First-principles data

Formula; Space group; Functional; Result
D022 VAl3; I4/mmm; r2SCAN+rVV10; "crystallographic density D_x 3.81 g cm⁻³; energy relative to the most stable decomposition products -108 meV per atom; cohesion energy 4.37 eV/atom; electronic density of states at the Fermi level N(E_F) 0.17 per eV per atom"
nickel perrhenate; P2₁3; r2SCAN+U; "crystallographic density D_x 5.18 g cm⁻³; energy relative to the most stable decomposition products 13 meV per atom"
Fe7AlB6; Amm2; r²SCAN; "crystallographic density D_x 6.54 g cm⁻³; energy relative to the most stable decomposition products 16 meV per atom; cohesion energy 5.51 eV/atom; electronic density of states at the Fermi level N(E_F) 0.41 per eV per atom"
Sr₈Hf₃Ge₅O₂₄; P4/m; r²SCAN; "crystallographic density D_x 6.86 g cm⁻³; cohesion energy 5.94 eV/atom"
LuSc₂WRu₄; Fd3̄m; r²SCAN; "crystallographic density D_x 10.85 g cm⁻³; cohesion energy 6.19 eV/atom; electronic density of states at the Fermi level N(E_F) 0.298 per eV per atom"
Cs₂F; P6₃/mmc; r2SCAN+rVV10; "crystallographic density D_x 3.42 g cm⁻³; energy relative to the most stable decomposition products 143 meV per atom; cohesion energy 2.62 eV/atom; electronic density of states at the Fermi level N(E_F) 0.41 per eV per atom"
TlNb₁₂WO₃₃; Pmmm; r²SCAN; "crystallographic density D_x 4.72 g cm⁻³; energy relative to the most stable decomposition products 36 meV per atom; cohesion energy 6.60 eV/atom; electronic density of states at the Fermi level N(E_F) 0.05 per eV per atom"
Pd₇Sc₂Nb₁₂Mo₈Se₈S₃₂; R3m; r²SCAN; "crystallographic density D_x 5.57 g cm⁻³; cohesion energy 5.02 eV/atom; electronic density of states at the Fermi level N(E_F) 0.271 per eV per atom"
Y₂Pd₅Si₂; P4/mmm; r²SCAN; "crystallographic density D_x 8.25 g cm⁻³; energy relative to the most stable decomposition products 75 meV per atom; cohesion energy 5.13 eV/atom; electronic density of states at the Fermi level N(E_F) 0.51 per eV per atom"
BaPd₄Al₂Si₂; P4/mmm; r²SCAN; "crystallographic density D_x 7.17 g cm⁻³; cohesion energy 4.66 eV/atom; electronic density of states at the Fermi level N(E_F) 0.375 per eV per atom"
BaIrSi; Cmce; r²SCAN; "crystallographic density D_x 7.51 g cm⁻³; energy relative to the most stable decomposition products -38 meV per atom; cohesion energy 5.45 eV/atom; electronic density of states at the Fermi level N(E_F) 0.36 per eV per atom"
Cd2PCl; Pna21; r2SCAN+rVV10; "crystallographic density D_x 4.45 g cm⁻³; energy relative to the most stable decomposition products 56 meV per atom; cohesion energy 2.45 eV/atom"